Formula; Symmetry; Case; Functional; Remark; Result
Ba3CaGa3; P63/mmc; neutral Ga interstitial, 42-atom cell, from the pure elements; r²SCAN; -; formation energy 0.40 eV
(110) full-Heusler InCu2Mn surface; -; 6.5 Å film; PBEsol; -; "spin polarization around the Fermi energy -36.54 %; maximum spin magnetic moment on a single atom 3.813 μB"
ordered Sn0.5Ge0.25Si0.25; Cm; neutral antisite Ge on the Si sublattice (Ge_Si) (site 1 of 3), 24-atom cell; LDA; doubtful: the average over energy may be far from the value at the Fermi level itself, and can even change the other way; density of states N(E) averaged over approximately EF ± 0.4 eV 0.067 states/eV per atom
(11-20) Al3Cu3Ir2 surface; P3m1; 4.2 Å film; SevenNet-0 (machine-learned potential); -; surface energy σ 1.39 J m-2
(100) Bi3Sr4Ba2O2 surface; I4/mmm; 7.6 Å film; PBEsol; -; electron work function 2.95 eV
NbHf2C3; I4/mmm; -; PBEsol; -; ΔHf -0.91 eV atom⁻¹
Pb5SSe2Te2; C2/m; -; HSEsol; -; "theoretical minimum vertical band gap 0.793 eV; harmonic mean of the directional hole effective masses 0.150 m0"
(010) ZnCa3 surface; Pnma; 9.9 Å film; HSE06; -; density of states N(E) averaged over approximately EF ± 0.2 eV 0.832 states/eV per atom